DFT results

- Zr$_{2}$As$_{3}$Se [#115], (001) facet: DFT-r2SCAN specific surface energy 0.65 J m⁻²
- Ba$_{2}$S$_{3}$ [#109]: r²SCAN+rVV10 ρ 4.33 g/cc, formation energy ΔE$_{cp}$ relative to the most competing phases 39 meV atom⁻¹, cohesive energy of the solid 4.69 eV atom⁻¹; vs observed: density = 4.13 g/cm³ (single crystal, X-ray density, X-ray diffraction)
- CuGa$_{2}$AsS$_{2}$ [#119], (100) facet: DFT-r2SCAN r2SCAN E$_{ads}$(CH$_{4}$, molecular) -0.12 eV
- SrBi2O4 [C2/m], Ge on Bi's site: r²SCAN+rVV10, against HSE06's band edges E$_{C}$ − E$_{D}$ 1.44 eV, acceptor ionisation energy (E$_{A}$ − E$_{V}$) 2.29 eV, depth of the defect's deepest level from the nearer band edge 1.44 eV, defect emission peak energy 0.98 eV, classical barrier for nonradiative carrier capture 0.22 eV
- NiSi2 [Fm-3m], (311) surface, no spin: DFT (LDA) electron work function 5.12 eV; vs observed: NiSi2 (Fm-3m): work function = 5.03 eV
- Pd$_{6}$CuZn$_{2}$ [#136]: DFT-r2SCAN modulus of rigidity (G) 54 GPa, modulus of elasticity 148 GPa
- Tl$_{2}$ThTe$_{3}$ [#12], iodine-on-tellurium substitution: r²SCAN, against HSE06's band edges dopant donor ionization energy E$_{C}$ − E$_{D}$ 0.34 eV, depth of the defect's deepest level from the nearer band edge 0.34 eV
- ordered Hf$_{0.5}$Zr$_{0.5}$ [#187]: DFT-r2SCAN (remark: −1.25 eV on another face) r²SCAN adsorption energy of H -0.80 eV
- Bi$_{3}$PdGe$_{6}$O$_{18}$ [#1]: DFT-r2SCAN (remark: the magnetic order is undecided) net spin moment 0.04 μB per atom
- NaC$_{5}$H$_{2}$O$_{5}$N$_{3}$·2H$_{2}$O [#11], (001) facet: DD-RSH-CAM, as a correction to r²SCAN (remark: about 0.4 eV less on a face of like energy) electron affinity χ calculated with DD-RSH-CAM 2.96 eV, ionisation energy of the most stable surface (DD-RSH-CAM) 8.39 eV
- Y$_{4}$Mo$_{4}$O$_{11}$ [#55], (010) facet: DFT-r2SCAN electron work function 2.12 eV
- ordered Zr$_{0.75}$Ti$_{0.25}$O$_{2}$ [#2], (211) facet: DFT-r2SCAN specific surface energy 1.14 J m⁻²
- SrPd$_{4}$Sb$_{2}$ [#136]: DFT-r2SCAN ΔH$_{f}$ -0.67 eV atom⁻¹
- Hf3Pd3Al2 [P63/mcm]: DFT-r2SCAN elongation of the equilibrium crystal habit 1, flatness of the equilibrium crystal habit 1, surface area fraction of the dominant form on the equilibrium crystal shape 26 %, average surface energy γ$_{avg}$ of the Wulff particle 1.909 J m⁻², E$_{f}$ of a 5 nm nanoparticle -0.487 eV atom⁻¹, Wulff shape sphericity Ψ 0.97
- TiSi$_{2}$O$_{6}$ [#5]: r²SCAN+rVV10 bulk modulus K 26 GPa
- Sc$_{4}$HfN$_{5}$ [#71], interstitial selenium: DFT-r2SCAN ΔM$_{tot}$ of the cell on adding one Se atom 0.00 Bohr magnetons